Simulation summary

1. trigonal HfW4Se5Te5 (P3m1, no. 156): PET-OMAD-S (machine-learned potential) (remark: doubtful: it includes the strain energy of another functional's geometry) formation energy per atom -0.2 eV per atom
2. ZnAl4P4S (R3m): rSCAN (remark: doubtful: it includes the strain energy of another functional's geometry) formation energy per atom -0.8 eV per atom